Task: estimate the r2SCAN result for Ni4MnCa2As3 in P-4m2.
Answer: electron occupation of the 4p subshell per arsenic atom 4.2 and occupied As 4p band centre relative to E_F -4.18 eV

Q: What does r2SCAN give for AgSeO4 in Pnma?
A: The m_e* (DOS) is 5.5 mₑ, the conduction-band effective DOS at room temperature is 3.2e+20 cm^-3, the energy offset of the next same-spin conduction band is 0.00 eV, the hole effective mass is 1.8 mₑ, the hole density-of-states effective mass is 2.2 mₑ and the N_V (300 K) is 8e+19 cm^-3.

Q: What does HSE06 give for TiLi4Se4 in I-42m?
A: The theoretical electronic band gap is 3.0 eV.

Q: What does r2SCAN+rVV10 give for Eu2SeBr2 in P-3m1?
A: The formation enthalpy is -2.3 eV per atom.

Q: What does r2SCAN give for Co6FeTi5 in Immm?
A: The d_NN(Ti–Co) is 2.53 Å and the d_NN(Fe–Co) is 2.55 Å.

Q: What does r2SCAN give for CaAg3Zn in I4mm?
A: The absolute value of eQV_zz/h at the zinc nucleus is 11.0 MHz and the highest Zn NQR frequency is 3.31 MHz.

Q: What does r2SCAN give for YbOs2P2 in I4/mmm?
A: The formation enthalpy is -0.8 eV per atom.

Q: What does r2SCAN+rVV10 give for Rb(O2)4 in C2/m?
A: The net magnetization is 0.3 μB/atom.

Q: What does r2SCAN+U give for CoCuRb2F6 in Cmmm?
A: The largest spin magnetic moment in an atom-centered sphere is 2.60 μ_B.

Q: What does r2SCAN give for GaCu3Pt2 in C2/c?
A: The ratio of absorption cross-section to particle volume for a small sphere suspended in water at wavelengths of 400 to 700 nm is 20 μm²/μm³ and the ratio of absorption cross-section to particle volume for a small sphere suspended in water at wavelengths of 700 to 1350 nm is 5.1 μm²/μm³.

Task: estimate the r2SCAN+U result for NH4NiGa2(PO4)3·2H2O in C2/c.
Answer: average Bader volume of N 15.5 Å^3, average Bader volume of H 2.4 Å^3, average Bader volume of Ni 9.2 Å^3, average Bader volume of Ga 7.7 Å^3, average Bader volume of P 2.8 Å^3 and average Bader volume of O 15.5 Å^3

Q: What does r2SCAN+U+rVV10 give for VNpCsBr6 in P312?
A: The magnitude of the spin contribution to the neptunium magnetic moment in the presence of SOC is 3.63 μ_B and the magnitude of the spin contribution to the vanadium magnetic moment in the presence of SOC is 2.59 μ_B.

Q: What does r2SCAN give for Y12Ni6Si in Im-3?
A: The electron occupation of the 4d subshell per yttrium atom is 2.1, the occupied Y 4d band centre relative to E_F is -1.61 eV, the electron occupation of the 3d subshell per nickel atom is 8.9, the occupied Ni 3d band centre relative to E_F is -2.04 eV, the electron occupation of the 3p subshell per silicon atom is 3.3 and the occupied Si 3p band centre relative to E_F is -2.05 eV.

Q: What does r2SCAN give for Ga2Zn7Ag2 in C2/m?
A: The interband ε_2 at 3 eV is 13 and the interband ε_2 at 5 eV is 2.3.

Task: estimate the r2SCAN result for D019 AlLa3.
Answer: resistivity–mean free path product along the worst axis 21.0 ×10⁻¹⁶ Ω m²

Task: estimate the r2SCAN result for YMgAu in P-62m.
Answer: free-carrier plasma frequency 3.91 eV, v_F,rms 4.38 ×10⁵ m/s, electrical resistivity times electron MFP 15.6 ×10⁻¹⁶ Ω m², lowest plasma frequency ω_p 3.21 eV, ω_p,max 5.02 eV and ρλ product along the best axis 9.04 ×10⁻¹⁶ Ω m²